crystal	symmetry	functional	remark	result
Ac2ONBr	#119	r²SCAN with spin–orbit coupling	-	spin-orbit-induced spin splitting in the valence band 43 meV; spin splitting of the conduction band 0.00 meV; conduction-band spin-splitting coefficient α 0.06 eV Å
PtAu2In6	Immm	DFT (r2SCAN)	-	theoretical band-gap energy (incl. SOC) 0.00 eV
Cr3Nb5Se20	#6	r²SCAN+rVV10	-	elastic modulus c46 9.0 GPa
TiNbZn	#129	DFT (r2SCAN)	-	avg. Bader vol. (Ti) 12.5 Å^3; avg. Bader vol. (Nb) 19.2 Å^3; avg. Bader vol. (Zn) 17.7 Å^3
Ca5Au10Cd2	#64	DFT (r2SCAN)	-	main component Vzz of the EFG tensor at Cd 3.87 ×10²¹ V/m²; asymmetry parameter of the electric field gradient at Cd 0.11
CoNiGe4	#166	DFT (r2SCAN)	metallic, and in good metals electrons carry most of the heat	bulk-to-shear modulus ratio 2.81; longitudinal wave speed cL 5.03 km/s; transverse sound velocity 2.47 km/s; mean acoustic wave velocity 2.77 km/s; Debye temperature TD 336 K; κph,min 0.92 W/(m·K)
Sr2Cu3AuAs4	#115	DFT (r2SCAN)	-	reflectance dip wavelength 600 nm; reflectance at the dip minimum 33 %
RuSbTe	#31	DFT (r2SCAN)	-	plasma energy ħω_p 2.82 eV; vF,rms 3.83 ×10⁵ m/s; figure of merit ρ0λ 24.2 ×10⁻¹⁶ Ω m²; lowest free-carrier plasma energy 2.33 eV; largest principal plasma frequency 3.14 eV; figure of merit ρλ along the optimal transport axis 18.2 ×10⁻¹⁶ Ω m²